r²SCAN on HSE06 geometries gives a substitutional N impurity at the O site paired with a substitutional Sr impurity at the Hf site in o-HfO₂ (Pca2₁, No. 29) (charge 0, spin 1/2, on the O site with 3 Hf at a mean 2.10 Å, about C1 symmetry, nucleus: Hf with 7 O at 1.99 to 2.66 Å and 1 N at 2.17 Å, 2.17 Å from the atom with the most spin) (remark: the electron may be partly the host's own) a Voronoi atomic spin population ρ of -0.004 electrons.
DD-PBE0 on HSE06 geometries predicts that a substitutional Cu impurity at the Si site in 3C-SiC (3C polytype, charge 0, spin 3/2, about Td symmetry, nucleus: Cu with 4 C at 2.01 Å, part of the defect and with the most spin) has a Voronoi atomic spin population ρ of 0.670 electrons.